When Ti2IrPd [P4/mmm] is calculated with r²SCAN, the hyperbolic window width is 0.00 eV and the average imaginary part of the interband relative permittivity (800–2500 nm) is 36.
When ordered AuIn1.5Ga4.5 [Immm, no. 71] is calculated with r²SCAN, the hyperbolic window width is 0.00 eV and the average imaginary part of the interband relative permittivity (800–2500 nm) is 99.
We ran r²SCAN on Ag6Zn6Sn [Immm] and found that its hyperbolic window width is 0.00 eV and its average imaginary part of the interband relative permittivity (800–2500 nm) is 67.
We ran r²SCAN on SrPtZn2Al [Imm2, no. 44] and found that its hyperbolic window width is 0.00 eV and its average imaginary part of the interband relative permittivity (800–2500 nm) is 43.